Simulation summary

compound  symmetry  system  method  remark  result
BaNb2O6  P-3  -  derived from the study of a defect (r2SCAN, against HSE06's band edges), and from the study of self-trapping (r2SCAN, with the carrier's self-interaction removed)  -  reaction energy for replacement of a hole by a proton -1.71 eV
W₂Si (tungsten silicide)  I4/mcm, tetragonal  -  r²SCAN  -  volume per atom 14.4 Å^3/atom
Ni₄Bi₇AsO₂₄  P2/c, monoclinic  -  HSE06  -  largest atomic magnetic moment 1.71 Bohr magnetons; magnetisation μ_0M 0.00 T; ferromagnetic stabilization energy relative to the lowest competing magnetic order -8 meV per magnetic atom
KBeAs  P63/mmc  -  r2SCAN+rVV10  -  density 3.05 g/cm3; signed distance to the hull of all other phases (positive above) 15 meV atom⁻¹; E_coh 3.16 eV atom⁻¹
Ta2Co5Ni  Amm2  -  r²SCAN  -  largest atomic magnetic moment 0.90 Bohr magnetons; magnetisation μ_0M 0.35 T; magnitude of the spin polarization at the Fermi level 62 %; ferromagnetic stabilization energy relative to the lowest competing magnetic order 7.8 meV per magnetic atom
ZnCaGeO₄  Pnma, orthorhombic  cobalt substitutional on zinc  the study of a defect (r2SCAN, against HSE06's band edges)  -  mid-gap defect formation energy in the most favourable chemical-potential limit 0.01 eV
Ac₂La₆O₁₀NF  P2/m, monoclinic  NM calculation  r²SCAN  -  ΔH_f -3.50 eV atom⁻¹
CoMn3MoN5  Pnma  -  r²SCAN  -  largest atomic magnetic moment 3.30 Bohr magnetons; magnetisation μ_0M 0.00 T; magnitude of the spin polarization at the Fermi level 0.00 %; ferromagnetic stabilization energy relative to the lowest competing magnetic order -102 meV per magnetic atom
Be₂GeCN₄  I4̄, tetragonal  -  r²SCAN  -  bulk modulus B_0 256 GPa
CaSnS2  P21/m  neutral S vacancy  HSE06+D3  -  vacancy-induced change in total magnetic moment 0.00 Bohr magnetons
Cu₃Ta₄O₁₂ (copper tantalum oxide)  R3c, rhombohedral  -  r²SCAN  the magnetic order is undecided  net spin moment 0.05 Bohr magnetons per atom
Zr14O3N13  Pm  -  PBEsol  -  bulk modulus B_0 222 GPa
CoReN₂ (cobalt rhenium nitride)  P6̄m2, hexagonal  -  r²SCAN  the magnetic order is undecided  net spin moment 0.50 Bohr magnetons per atom
PtTe₃ (platinum telluride)  P3̄m1, trigonal  -  r2SCAN+rVV10  -  signed distance to the hull of all other phases (positive above) 49 meV atom⁻¹; electronic DOS g(E_F) 0.25 per eV per atom
SrNb2O4  Pbcm  -  r²SCAN  -  shear modulus G 80 GPa; Young's modulus E 207 GPa
Rh₆Pt₂₆C (rhodium platinum carbide)  Pm3̄m, cubic  -  r²SCAN  -  net spin moment 0.40 Bohr magnetons per atom
MoBiSrLiO₆(101̄4)  R3, rhombohedral  -  r²SCAN  -  surface formation energy 0.60 J m-2
CuCo₄Pd₂Te₁₂ (copper cobalt palladium telluride)  C2/m, monoclinic  -  r2SCAN+rVV10  -  volume per atom 22.3 Å^3/atom
Na₃Li₃Sb₂ (sodium lithium antimonide)  P3m1, trigonal  -  r2SCAN+rVV10  -  ΔH_f -0.64 eV atom⁻¹
HfTiC (hafnium titanium carbide)  P6₃/mmc, hexagonal  (101̄1)-oriented surface  PBEsol  -  surface formation energy 2.30 J m-2
Y₂BiN (yttrium bismuth nitride)  P4/nmm, tetragonal  -  a learned potential, on a structure that the potential relaxed and DFT didn't  -  mean atomic volume of the structure optimised with a machine-learned potential and not with DFT 22.80 Å^3/atom; MLIP formation energy (MLIP-relaxed structure, no DFT relaxation) -1.455 eV atom⁻¹; machine-learned force field energy above the hull of competing phases (MLFF-optimised geometry, not optimised by DFT) 47 meV atom⁻¹
La₂Ti₃O₉ (lanthanum titanium oxide)  Cm, monoclinic  -  r²SCAN  -  density 5.36 g/cm3; signed distance to the hull of all other phases (positive above) 29 meV atom⁻¹; E_coh 6.94 eV atom⁻¹
Ta₁₁W₅Pb intermetallic  P4/nmm, tetragonal  -  r2SCAN+rVV10  -  volume per atom 17.9 Å^3/atom
Zn3BeTe4  I-42m  -  r2SCAN+rVV10  -  bulk modulus B_0 54 GPa